Calculated properties

Formula	System	Theory	Remark	Solution energy of Nb taking up monoclinic NbON and giving off monoclinic HfO2 [eV per Nb]	Change in vacuum-level offset upon doping (face nearer the dopants minus far face) [eV]
isolated slab with 6 metal-atom layers built from bulk ferroelectric Pca21 HfO2 in the (100) orientation	1×2 surface cell, polar axis c, bare, 1 Nb and 1 N replacing Hf and O respectively per 51 Å² cell, dopants one cation layer beneath the surface	PBEsol on r²SCAN+rVV10 geometries	not checked against measurements; the doped film is only metastable	0.396	-0.16